Simulation summary

With GGA-PBEsol, we obtain for the band of the wag of NH2 bonded to Si (mixed with the motion of the slab's own bonds; one mode per cell) at the reacting site after the step NH3(g) → NH2* + H* (at two bonded surface atoms (bare Si and bare Si)) on otherwise H-terminated Si(110) (1.3 nm² per periodic cell) (remark: the product may have lower forms) a harmonic normal-mode frequency of 444 cm⁻¹.